First-principles data

At the r2SCAN on HSE06 geometries level, the complex formed by substitutional barium on the hafnium site and substitutional tin on the hafnium site in monoclinic HfO2 (spin-1/2 center with charge -1 and roughly C1 symmetry) shows a net unpaired spin on all barium atoms combined of 0.02 electrons, a net unpaired spin on all hafnium atoms combined of -0.02 electrons, a net unpaired spin on all oxygen atoms combined of 1.00 electrons and a net unpaired spin on all tin atoms combined of 0.00 electrons.